Calculated properties

* ordered NbAs$_{0.5}$P$_{0.5}$ (Pc), -0.5% uniaxial strain along [100]: DFT-PBEsol calculated band gap 0.00 eV
* GeHf3O8 (Pmmm): HSE06@PBE calculated band gap 3.06 eV
* ZnPb$_3$S$_4$ (R$\bar{3}$m), at 4 GPa: DFT-PBEsol calculated band gap 0.00 eV
* Co2Si (P63/mmc), at 8 GPa: DFT-PBEsol calculated band gap 0.00 eV [expt.: Co2Si (Pnma) at ambient pressure: band gap = 0 eV (metallic, no gap)]
* Ti2N2ClBr, isolated sheet: DFT-PBE calculated band gap 0.89 eV
* ordered In$_{0.75}$Ga$_{0.25}$Te$_{0.5}$Se$_{0.5}$ (P3m1), +2.4% biaxial strain in the (0001) plane, other dimensions held: HSE06@PBE (remark: doubtful: a single step from semilocal orbitals may not be sound here) calculated band gap 0.39 eV
* Ni$_2$CoFe$_3$ (P4/mmm), +1% biaxial strain in the (001) plane: DFT-PBEsol calculated band gap 0.00 eV
* BAl3As4 (Amm2), +1.5% biaxial strain in the (100) plane: DFT-PBEsol calculated band gap 0.26 eV
* Ga$_2$PBr (P3m1): DFT (LDA) calculated band gap 0.00 eV
* HfSi3O8 (Immm): DFT (LDA) calculated band gap 3.35 eV
* Cu$_3$SSe$_2$ (Cmcm): DFT-HSE06 calculated band gap 0.00 eV
* Sc2InAlO6 (R3): DFT-r2SCAN calculated band gap 4.58 eV